DFT results

When La2RhCu4Ga3 [P-4m2] is calculated with r²SCAN, the volume per atom is 18.0 Å³/atom.
When CaAl2As2 [R-3m] is calculated with r²SCAN, the hole effective mass in the ab plane is 0.54 m_0 and the hole mass parallel to the c-axis is 0.10 m_0.
We ran r²SCAN on HfTi5Zn6 [Immm] and found that its net spin moment is 0.00 μ_B/atom.
We ran r²SCAN on Nb4Ru [C2/m] and found that its volume per atom is 17.0 Å³/atom.
When Ta2NbB2 [P4/mbm] is calculated with r²SCAN, the calculated band gap including spin-orbit coupling is 0.00 eV.
When Mg2PtGe2 [C2/m] is calculated with r²SCAN, the density of states at the Fermi level with spin-orbit coupling is 0.28 per eV per atom.
We ran r²SCAN+rVV10 on BaCuAs [P2_13] and found that its volume per atom is 24.6 Å³/atom.
When CeAuAl [Pnma] is calculated with r²SCAN, the single-crystal elastic constant C44 is 45.0 GPa, the single-crystal elastic constant C55 is 29.1 GPa and the single-crystal elastic constant C66 is 26.8 GPa.
We ran r²SCAN on CaNi2Si3 [C2/m] and found that its volume per atom is 14.5 Å³/atom.
We ran r²SCAN on Ti5Zn2Ga5 [C2/m] and found that its E_form is -0.41 eV per atom.
We ran r²SCAN on La4In3Ge [Pmm2] and found that its electric field gradient (EFG) Vzz at germanium nuclei is -5.75 ×10²¹ V/m², its quadrupole asymmetry parameter for germanium is 0.96, its modulus of the germanium nuclear quadrupole coupling e²Qq/h is 27.3 MHz and its highest pure quadrupole resonance frequency of germanium is 4.18 MHz.
When Hf8CN4 [R-3m] is calculated with r²SCAN, the E_form is -1.36 eV per atom.
When Ti2Nb8Rh [C2/m] is calculated with r²SCAN, the per-atom electron population of the occupied Ti(3d) states is 2.8, the Ti 3d-band center vs. EF (occupied states) is -1.24 eV, the per-atom electron population of the occupied Nb(4d) states is 4.3, the Nb 4d-band center vs. EF (occupied states) is -1.77 eV, the per-atom electron population of the occupied Rh(4d) states is 8.1 and the Rh 4d-band center vs. EF (occupied states) is -3.28 eV.
We ran r²SCAN on Fe3CoP4 [Pm] and found that its modulus of elasticity in shear is 142 GPa, its E is 340 GPa, its Poisson ratio (ν) is 0.20, its density is 6.45 g/cc, its bulk modulus B is 185 GPa and its universal anisotropy index A^U is 0.15.
When SrCoIO6 [P312] is calculated with r²SCAN, the per-atom electron population of the occupied Co(3d) states is 7.2, the mean energy of the filled cobalt 3d states measured from the valence band edge is -1.44 eV, the per-atom electron population of the occupied I(5p) states is 1.4, the mean energy of the filled iodine 5p states measured from the valence band edge is -7.13 eV, the per-atom electron population of the occupied O(2p) states is 5.0 and the mean energy of the filled oxygen 2p states measured from the valence band edge is -3.52 eV.
We ran r²SCAN on TiNb [P2_1/m] (remark: metallic, and in good metals electrons carry most of the heat) and found that its ratio of bulk modulus to shear modulus is 4.45, its compressional wave velocity is 4.95 km/s, its sound velocity vT (shear mode) is 2.06 km/s, its mean sound speed is 2.33 km/s, its Debye temperature is 267 K and its κL,min is 0.75 W m⁻¹ K⁻¹. Measurements on Ti0.5Nb0.5 (alloy, Im-3m) find a Debye temperature of 236 K (calorimetric, low-temperature specific heat).
When PtAg2Zn [P4/mmm] is calculated with r²SCAN, the incompressibility is 145 GPa.
We ran r²SCAN on Nb3V8W [P3m1] and found that its NN V–V separation is 2.47 Å, its distance between the nearest niobium and vanadium atoms is 2.86 Å and its distance between the nearest vanadium and tungsten atoms is 2.86 Å.
When SrAg4Au2 [Cmmm] is calculated with r²SCAN, the ħω_p (intraband, unscreened) is 5.70 eV, the lowest bare plasma energy over all polarisations is 5.25 eV, the lowest volume plasmon energy Ep is 7.43 eV, the −ε′/ε″ (633 nm) is 0.98, the total solar absorptance of an opaque surface is 28 % and the daylight transmission at 10 nm thickness is 40 %.
We ran r²SCAN+rVV10 on Tl3RhCl7 [Cm] and found that its resistivity × MFP, worst axis is 84.8 ×10⁻¹⁶ Ω m².
When NaWBr6 [C2/c] is calculated with r²SCAN+U+rVV10 shifted to the HSE06 gap, the calculated optical absorption onset relative to Eg is 0.32 eV, the direct-transition absorption onset at α = 10 × 10⁴ cm⁻¹ is 1.72 eV, the α at 589 nm (direct transitions only) is 24 per μm and the ideal solar cell efficiency for a 0.5 μm thick absorber with direct absorption only is 24.9 %.
We ran r²SCAN on SrMgGe [Pnma] and found that its distance between the nearest magnesium and germanium atoms is 2.80 Å and its distance between the nearest strontium and germanium atoms is 3.25 Å.
We ran r²SCAN+U on Na3Cu2IrO6 [C2/m] and found that its max. atomic-sphere spin moment ms is 0.80 μ_B.
We ran r²SCAN on La5Ni2Al3 [Cmcm] and found that its electronic DOS at the Fermi energy is 0.84 per eV per atom.
We ran r²SCAN on L12 Pd3Pt (remark: metallic, and in good metals electrons carry most of the heat) and found that its electronic thermal conductivity κe at 300 K estimated using the Wiedemann-Franz law is 68 W m⁻¹ K⁻¹, its ratio of bulk modulus to shear modulus is 3.32, its compressional wave velocity is 4.47 km/s, its sound velocity vT (shear mode) is 2.07 km/s, its mean sound speed is 2.34 km/s, its Debye temperature is 282 K and its κL,min is 0.79 W m⁻¹ K⁻¹.
When Ni3Pt2 [R-3m] is calculated with r²SCAN, the net spin moment is 0.61 μ_B/atom.
When NaCdP [Pnma] is calculated with r²SCAN, the b-axis hole mass mh,b is 0.33 m_0, the hole mass parallel to the c-axis is 1.0 m_0 and the effective mass of holes in the a direction is 1.1 m_0.
We ran r²SCAN+rVV10 on Bi2Sn6Se9 [Cmcm] and found that its volume per atom is 27.6 Å³/atom.
We ran r²SCAN on NiAgSb2 [P-3m1] and found that its ε″ (interband, 0.5 eV) is 20, its ε″ (interband, 0.75 eV) is 27, its ε″ (interband, 1 eV) is 31, its ε″ (interband, 1.25 eV) is 31, its ε″ (interband, 1.5 eV) is 36 and its ε″ (interband, 2 eV) is 22.
When Y2CoIn8 [P4/mmm] is calculated with r²SCAN, the incompressibility is 65 GPa.
When AgSCl [Cm] is calculated with r²SCAN+rVV10, the E_form is -0.39 eV per atom.
When BaSr3 [P4/mmm] is calculated with r²SCAN, the mean Bader effective charge QB of Ba is 0.28 e and the mean Bader effective charge QB of Sr is -0.09 e.